Computed values

Task: estimate the DFT-HSE06 result for vanadium (V, which isn't a vacancy) on B's site in BN (F-43m) (charge +1, spin 1/2, about D2d symmetry).
Answer: total spin-up minus spin-down population of the B atoms 0.07 electrons, total spin-up minus spin-down population of the N atoms -0.01 electrons and total spin-up minus spin-down population of the V atoms 0.94 electrons